1. (111)-oriented delta-TiH$_2$ surface [No. 225], film 15.3 angstroms in thickness: DFT (PBEsol) (remark: doubtful: it includes the strain energy of another functional's geometry) surface energy σ 1.6 J/m²
2. GaAl2AsSb2 [Imm2], (010) surface, 19.1 Å film: rSCAN (remark: doubtful: it includes the strain energy of another functional's geometry) surface energy σ 0.7 J/m²
3. (100)-oriented tetragonal Cd$_2$ZnTe$_3$ surface [No. 119], film 9.0 angstroms in thickness: DFT (PBEsol) surface energy σ 0.3 J/m²
4. (11$\bar{2}$0)-oriented hexagonal Co$_3$Ge$_2$ surface [No. 187], film 3.9 angstroms in thickness: DFT (PBEsol) surface energy σ 1.6 J/m²